First-principles data

| crystal | symmetry | case | functional | cell volume per atom [A^3/atom] |
|---|---|---|---|---|
| SnSi$_2$C$_3$ | P3m1 | (0001) plane strained biaxially by -3% | PET-OMAD-S (machine-learned potential) | 12 |